At the LAK on r²SCAN geometries level, an In atom (bonded to 6 O at 2.07 to 2.39 Å) in amorphous In-Ga-O with In:Ga = 1:2 (defect-free, quenched sample 1) (remark: such values missed their lab check, which had only other elements; a learned potential made the glass) shows a quadrupole coupling C_Q of ¹¹⁵In of 236 MHz. According to DFT (r2SCAN), an In atom (bonded to 5 O at 2.09 to 2.36 Å) in amorphous In-Ga-Zn-O (In:Ga:Zn = 2:3:1) (defect-free, quenched sample 1) (remark: such values missed their lab check, which had only other elements; a learned potential made the glass) has a quadrupole coupling C_Q of ¹¹⁵In of 155 MHz and a field-gradient asymmetry η of 0.61.